{"formula": "C-on-Si substitutional center near the interface of SiO2 with the polar basal planes of 4H-SiC", "case": "1.4 Å into the 4H-SiC from interface 2, the C face, (000-1), of 4H-SiC against SiO2, at a site bonded to 4 C", "xc": "hybrid DFT (HSE06)", "remark": "one site in one model; one charge is only metastable; this method missed its lab check; includes rebonding", "Franck–Condon level for -1 → 0 above the valence band top of 4H-SiC [eV]": 1.35, "E_rel (q: -1 → 0, after the vertical transition) [eV]": 2.29, "mass-weighted distortion ΔQ (0/-1) [amu^½ Å]": 7.2}